Computed values

We ran r2SCAN on D019 La3Al and found that its density of states N(E) averaged over approximately EF ± 0.2 eV is 1.069 states/eV per atom.
When WAs2 (space group C2/m) is calculated with WC, the density of states N(E) averaged over approximately EF ± 0.2 eV is 0.392 states/eV per atom.